{"compound": "Ru in place of one Mo atom 1.2 Å below the Si-terminated hexagonal MoSi2(10-11) surface", "method": "rev-vdW-DF2", "signed vertical distance of Ru above the clean slab's top atoms [angstrom]": -1.33, "displacement Δr of Ru from its nominal lattice site [angstrom]": 0.13, "shortest Ru–Si distance [angstrom]": 2.41, "net charge on ruthenium (Bader partitioning) [e]": -0.77, "maximum displacement of the host atoms [angstrom]": 0.10}